Calculated properties

BLYP run on Ag2Hg6BiSbO12 (R-3) (remark: doubtful: it includes the strain energy of another functional's geometry) finished: enthalpy of mixing ΔH_mix from the R-3c end members AgHg3SbO6 and AgHg3BiO6 = 0.240 meV per atom
PET-OMat-S (machine-learned potential) run on orthorhombic Zr4N (Cmce, orthorhombic) finished: softest optical mode frequency at q = 0 (negative if unstable) = 72.63 cm^-1
hybrid DFT (HSE06) run on Pt6AuCu5 (Immm) finished: density of states N(E) averaged over approximately EF ± 0.4 eV = 0.517 states/eV per atom
DFT (r2SCAN) run on monoclinic Pb8Se3Te5 (P2/m, monoclinic), Bi dopant on a Te site (BiTe) (site 1 of 3), 1 of 10 replaced finished: a-axis length = 9.037 Å, b lattice parameter = 6.403 Å, c-axis length = 10.13 Å, mean distance between the dopant and its 6 nearest neighbours = 3.224 Å, change in average atomic volume = -0.073 %
HISS run on Ba2CaRuO6 (Fm-3m), (110) surface, 5.9 Å film (remark: not the ground state; doubtful: this k-mesh is coarse for a metal) finished: conduction band minimum below the vacuum level = 3.32 eV
hybrid DFT (HSE06) run on trigonal Pb2SnSeTe2 (P3m1, trigonal) finished: atomic volume = 32.0 Å^3/atom
DFT (LDA) run on tetragonal Ta5Pd(1 1 0) slab (P4/mmm, tetragonal), film 4.6 angstroms in thickness (remark: doubtful: it includes the strain energy of another functional's geometry) finished: surface energy per unit area = 2.83 J/m²
BEEF-vdW run on hexagonal Cu3Zn (P6_3/mmc, hexagonal) (remark: doubtful: it includes the strain energy of another functional's geometry) finished: E_f = -0.04 eV atom⁻¹ [observed: Cu3Zn (phase not stated): formation enthalpy -30.1 kJ/mol (298 K)]
hybrid DFT (HSE06) run on V9Mo2 (C2/m), (110) surface, 7.9 Å film finished: workfunction = 4.12 eV
hybrid DFT (HSE06) run on monoclinic Ag3PtF7 (Cm, monoclinic), neutral vacancy on the F sublattice (VF) (site 2 of 5), vs. pure elements, 33 atoms/cell (remark: doubtful: it includes the strain energy of another functional's geometry) finished: formation energy E_f = 3.25 eV
DFT (r2SCAN) run on cubic Zr6In2N (Fm-3m, cubic), P dopant on a N site (PN), 1 of 4 replaced finished: a-axis length = 9.087 Å, mean distance between the dopant and its 6 nearest neighbours = 2.489 Å, change in average atomic volume = 2.707 %
DFT (r2SCAN) run on Pt3Au (P4/mmm), In substituting for Au, 12.5% In finished: density of states N(E) averaged over approximately EF ± 0.4 eV = 1.145 states/eV per atom
DFT (r2SCAN) run on chalcopyrite cadmium silicon arsenide (I-42d, tetragonal), N dopant on an As site (NAs), 1 of 16 replaced finished: substitution energy E_sub = 0.22 eV
r2SCAN+rVV10 run on orthorhombic Bi2Sb2SeTe5 (Imm2, orthorhombic) (remark: doubtful: it includes the strain energy of another functional's geometry) finished: enthalpy of mixing ΔH_mix from the Imm2 end members Sb4SeTe5 and Bi4SeTe5 = -1.760 meV per atom
hybrid DFT (HSE06) run on Mg6NiO8 (Fm-3m) finished: atomic volume = 9.6 Å^3/atom
DFT (r2SCAN) run on hexagonal IrZnIn2(11-20) slab (P6_3/mmc, hexagonal), film 11.1 angstroms in thickness finished: average nearest-neighbor distance ⟨dNN⟩ = 2.666 Å, slab thickness between the outermost nuclei = 9.338 Å, minimum interatomic distance = 2.475 Å
r2SCAN0 run on rhombohedral LaY2AlO6 (R3, rhombohedral) finished: theoretical electronic band gap = 7.14 eV
BEEF-vdW run on K3InBr4 (I4/mmm) finished: theoretical largest gap near EF = 2.705 eV, theoretical energy gap between occupied and unoccupied states = 2.705 eV
hybrid DFT (HSE06) run on tetragonal HgZn5Te6 (P-4m2, tetragonal), neutral Zn self-interstitial (Zn_i), vs. pure elements, 24 atoms/cell (remark: doubtful: it includes the strain energy of another functional's geometry) finished: formation energy E_f = 1.63 eV
DFT (r2SCAN) run on hexagonal FrCoF3 (P6_3/mmc, hexagonal), Cu dopant on a Co site (CuCo), 1 of 6 replaced finished: total spin moment per cell = 16 μ_B
DFT (r2SCAN) run on Ti3Ta3Ge4 (C2) finished: a-axis length = 9.564 Å, b lattice parameter = 9.642 Å, c-axis length = 3.495 Å
DFT (r2SCAN) run on monoclinic Pb2RuBiO6(0 0 1) slab (P2_1/c, monoclinic), film 16.6 angstroms in thickness (remark: not the ground state) finished: surface energy per unit area = 0.49 J/m²
DFT-PBEsol run on orthorhombic GaAl5Sb6 (Pmm2, orthorhombic), Si dopant on an Al site (SiAl) (site 2 of 3), 1 of 10 replaced finished: reflectivity at 589 nm = 41.86 %, index of refraction at 589 nm = 4.450, extinction coefficient at 589 nm = 0.955, index of refraction at 193 nm = 0.737, extinction coefficient at 193 nm = 2.140
hybrid DFT (HSE06) run on tetragonal IrNi3CuAl5(1 1 0) slab (P4mm, tetragonal), film 6.2 angstroms in thickness finished: theoretical electronic band gap = 0.00 eV